Computed values

OH-terminated SiO<sub>2</sub>(101) (α-cristobalite, single silanols, 4.9 OH nm⁻²), etch step (*O)SiF3 + H2S(g) → *OH + SiF3(SH)(g) (H2S breaking the last Si-O back bond; once the site has reacted with 2 HF), 1.63 nm² surface cell by transition-state theory on HSE06-D3(BJ)//r2SCAN+rVV10 (remark: r2SCAN+rVV10 missed its lab check on barriers) => log10(r/s⁻¹) for barrier crossing per vacant site from the gas at 1 Torr and 25 °C -22.4, log10(r/s⁻¹) for barrier crossing per vacant site from the gas at 1 Torr and 250 °C -12.2, log10(r/s⁻¹) for barrier crossing per vacant site from the gas at 1 Torr and 600 °C -6.6, log10(k/s⁻¹) for barrier crossing from the adsorbed state at 25 °C -19.8, log10(k/s⁻¹) for barrier crossing from the adsorbed state at 250 °C -6.5, log10(k/s⁻¹) for barrier crossing from the adsorbed state at 600 °C 0.5